DFT (PBEsol) predicts that a Fe1 Mn1 Sn1 Ta1(110) slab (F-43m) (8.6 Å thick film) has a highest spin moment of any atom of 2.841 Bohr magnetons.
DFT (PBEsol) gives the (100) surface of SrCuTaS4 (P21/m) (11.1 Å film) a valence band maximum below the vacuum level of 5.24 eV.